Measurements on Cr3Ge (Pm-3n) find a density of 7.28 g/cm³ (cubic). DFT (PBEsol) gives Cr3Ge (Pm-3n) a crystallographic density D$_x$ of 8.18 g/cm^3, a decomposition energy ΔE$_d$ (compound minus competing phases) of -144 meV per atom and a density of states at the Fermi energy of 0.75 per eV per atom.
r²SCAN+U predicts that tetragonal La$_2$MoO$_5$ (P4/m) has a crystallographic density D$_x$ of 6.14 g/cm^3 and a decomposition energy ΔE$_d$ (compound minus competing phases) of 51 meV per atom.
r2SCAN meta-GGA gives cubic PmAg$_4$Cd (F$\bar{4}$3m) a crystallographic density D$_x$ of 9.38 g/cm^3, a decomposition energy ΔE$_d$ (compound minus competing phases) of -13 meV per atom and a density of states at the Fermi energy of 0.48 per eV per atom.
r2SCAN meta-GGA predicts that monoclinic Pd$_8$As$_2$P (C2/m) has a crystallographic density D$_x$ of 10.31 g/cm^3, a decomposition energy ΔE$_d$ (compound minus competing phases) of 28 meV per atom, a cohesive energy per atom of 4.21 eV atom⁻¹ and a density of states at the Fermi energy of 0.28 per eV per atom.
r2SCAN meta-GGA predicts that Na2BrCl (R-3m) has a crystallographic density D$_x$ of 2.78 g/cm^3, a decomposition energy ΔE$_d$ (compound minus competing phases) of 6 meV per atom and a cohesive energy per atom of 3.14 eV atom⁻¹.
r2SCAN meta-GGA predicts that triclinic Ba$_7$Zn$_8$W(CO$_3$)$_8$F$_{16}$ (P1) has a crystallographic density D$_x$ of 5.04 g/cm^3, a decomposition energy ΔE$_d$ (compound minus competing phases) of 118 meV per atom and a cohesive energy per atom of 5.17 eV atom⁻¹.
r²SCAN+rVV10 predicts that CuHf2S4 (Fd-3m) has a crystallographic density D$_x$ of 6.71 g/cm^3, a decomposition energy ΔE$_d$ (compound minus competing phases) of 25 meV per atom, a cohesive energy per atom of 5.78 eV atom⁻¹ and a density of states at the Fermi energy of 0.34 per eV per atom.
DFT (PBEsol) gives orthorhombic TiV$_2$Ga (Cmcm) a crystallographic density D$_x$ of 6.33 g/cm^3, a decomposition energy ΔE$_d$ (compound minus competing phases) of 44 meV per atom and a density of states at the Fermi energy of 1.05 per eV per atom.
HSEsol predicts that cubic LiGe$_{26}$Te$_{27}$ (Fm$\bar{3}$m) has a crystallographic density D$_x$ of 6.40 g/cm^3 and a decomposition energy ΔE$_d$ (compound minus competing phases) of 30 meV per atom.
DFT (PBEsol) predicts that hexagonal BiInO$_2$ (P6$_3$/mmc) has a crystallographic density D$_x$ of 8.87 g/cm^3, a decomposition energy ΔE$_d$ (compound minus competing phases) of 35 meV per atom and a density of states at the Fermi energy of 0.15 per eV per atom.
r2SCAN meta-GGA predicts that cubic Co$_2$AlSn (Fm$\bar{3}$m) has a crystallographic density D$_x$ of 8.27 g/cm^3, a decomposition energy ΔE$_d$ (compound minus competing phases) of 142 meV per atom, a cohesive energy per atom of 4.20 eV atom⁻¹ and a density of states at the Fermi energy of 0.28 per eV per atom.
r²SCAN+U+rVV10 predicts that orthorhombic MnV$_2$O$_5$ (Cmcm) has a crystallographic density D$_x$ of 4.33 g/cm^3 and a decomposition energy ΔE$_d$ (compound minus competing phases) of 27 meV per atom.
r²SCAN+rVV10 gives monoclinic CdGa$_4$Sb$_4$Se (Cm) a crystallographic density D$_x$ of 5.59 g/cm^3, a decomposition energy ΔE$_d$ (compound minus competing phases) of 26 meV per atom and a cohesive energy per atom of 3.02 eV atom⁻¹.
r2SCAN meta-GGA gives monoclinic LaPN$_2$ (C2/c) a crystallographic density D$_x$ of 4.70 g/cm^3, a decomposition energy ΔE$_d$ (compound minus competing phases) of 199 meV per atom and a cohesive energy per atom of 5.39 eV atom⁻¹.
r2SCAN meta-GGA gives NbNiOs (Amm2) a crystallographic density D$_x$ of 13.19 g/cm^3, a decomposition energy ΔE$_d$ (compound minus competing phases) of 134 meV per atom, a cohesive energy per atom of 6.53 eV atom⁻¹ and a density of states at the Fermi energy of 1.16 per eV per atom.
As measured, KSCN (Pbcm) has a density of 1.886 g/cm³ (orthorhombic). r²SCAN+rVV10 predicts that orthorhombic KSCN has a crystallographic density D$_x$ of 2.00 g/cm^3, a decomposition energy ΔE$_d$ (compound minus competing phases) of 30 meV per atom and a cohesive energy per atom of 4.67 eV atom⁻¹.
r2SCAN meta-GGA predicts that cubic AlTi$_3$N$_4$ (Pm$\bar{3}$m) has a crystallographic density D$_x$ of 5.07 g/cm^3, a decomposition energy ΔE$_d$ (compound minus competing phases) of 169 meV per atom, a cohesive energy per atom of 6.30 eV atom⁻¹ and a density of states at the Fermi energy of 0.37 per eV per atom.
r2SCAN meta-GGA gives monoclinic LiBaB$_3$S$_6$ (Cc) a crystallographic density D$_x$ of 2.47 g/cm^3, a decomposition energy ΔE$_d$ (compound minus competing phases) of 0 meV per atom and a cohesive energy per atom of 4.70 eV atom⁻¹.
r2SCAN meta-GGA predicts that hexagonal LiYSi (P$\bar{6}$2m) has a crystallographic density D$_x$ of 3.40 g/cm^3, a decomposition energy ΔE$_d$ (compound minus competing phases) of -68 meV per atom, a cohesive energy per atom of 4.12 eV atom⁻¹ and a density of states at the Fermi energy of 0.06 per eV per atom.
DFT (PBEsol) gives hexagonal ScCoSi (P$\bar{6}$2m) a crystallographic density D$_x$ of 5.19 g/cm^3, a decomposition energy ΔE$_d$ (compound minus competing phases) of 89 meV per atom and a density of states at the Fermi energy of 0.44 per eV per atom.
r²SCAN+U+rVV10 gives rhombohedral NiGeO$_3$ (R$\bar{3}$) a crystallographic density D$_x$ of 6.23 g/cm^3.
r2SCAN meta-GGA gives tetragonal NiZn$_4$ (I4/m) a crystallographic density D$_x$ of 8.28 g/cm^3, a decomposition energy ΔE$_d$ (compound minus competing phases) of 49 meV per atom, a cohesive energy per atom of 2.25 eV atom⁻¹ and a density of states at the Fermi energy of 0.23 per eV per atom.
As measured, MnFeSiO4 (Pnma) has a density of 4.249 g/cm³ (olivine, 298 K, X-ray diffraction). r²SCAN+U gives olivine MnFeSiO$_4$ a crystallographic density D$_x$ of 4.27 g/cm^3 and a decomposition energy ΔE$_d$ (compound minus competing phases) of 8 meV per atom.
DFT (PBEsol) gives trigonal CaYNi$_2$Ge$_2$ (P$\bar{3}$m1) a crystallographic density D$_x$ of 5.97 g/cm^3 and a density of states at the Fermi energy of 0.68 per eV per atom.